Computed values

PBE0-D3(BJ) predicts that the gas-phase reaction Ca(NEt2)2 → Ca(NEt2) + NEt2 has a Ca-N bond length to the leaving ligand in the reactant of 2.189 Å, a total Mayer-Wiberg bond order to the leaving ligand of 0.36, a relaxed bond force constant k_relaxed for the bond that dissociates of 160 N/m, a Q_Bader(L), L = leaving ligand, reactant geometry of -0.78 e and a D_e (frozen fragment geometries) of 282 kJ/mol.